formula & case & functional & remark & ¹¹⁵In C_Q [MHz] & electric field gradient asymmetry parameter \\
\hline
a-InGaZnO4 model prepared by cooling at 3 K/ps & In atom (bonded to 5 O; 3.20 Å from the defect) at an O vacancy holding one H (charge -1; as H on metal; the missing O was bonded to 1 In and 2 Ga; nearest metals Ga at 1.6 Å, In at 1.6 Å, Ga at 2.2 Å, In at 3.1 Å and Ga at 3.6 Å) & r2SCAN & such values missed their lab check, which had only other elements; a learned potential made the glass; metals trap two of the electrons, and in HSE06 such forms are almost never as stable as charge +1; the sign means little, as η is near 1 & 140 & 0.92 \\